Calculated properties

[r2SCAN, against HSE06's band edges] trigonal ZnHfN2 in No. 156, C at an interstitial site (C_i): EC − ED = 1.47 eV, acceptor ionisation energy (EA − EV) = 1.88 eV, deepest defect level measured from the nearest band edge = 1.47 eV